[DFT (r2SCAN)] Y6Al2N (space group Fm-3m, no. 225): spread of the superconducting gap over the Fermi surface in r2SCAN, with any correction for spin-orbit coupling = 77 %, London penetration depth without defects in r2SCAN, with any correction for spin-orbit coupling = 96 nm, coherence length without defects in r2SCAN, with any correction for spin-orbit coupling = 49 nm, product of λ and the phonons' mean square energy in r2SCAN, with any correction for spin-orbit coupling = 409 meV², logarithmic mean energy of the phonons that couple = 17.1 meV